HSE06+D3 run on SiH3Cl [Cmc21] finished: calculated bandgap = 6.86 eV
DFT-HSE06 run on Ti5Co [Cmmm] finished: calculated bandgap = 0.00 eV
DFT-PBEsol run on In2Ga3Al3As8 [P3m1], ordered, space group P3m1, 0% unlike pairs finished: calculated bandgap = 0.23 eV
DD-RSH-CAM run on Ca2ScSbO6 [Fm-3m] finished: calculated bandgap = 6.81 eV
PBEsol+DMFT run on Mo2RuNiSi2 [P-4m2] finished: calculated bandgap = 0.00 eV
optB86b-vdW run on Au8Cd3 [C2/m], using the Au8Ag3 cell parameters finished: calculated bandgap = 0.00 eV
DFT-HSE06 run on In2Ga2NAs3 [P3m1] finished: calculated bandgap = 0.00 eV
DFT-HSE06 run on Ba2Au3Se2Te2 [I4/mmm] finished: calculated bandgap = 0.00 eV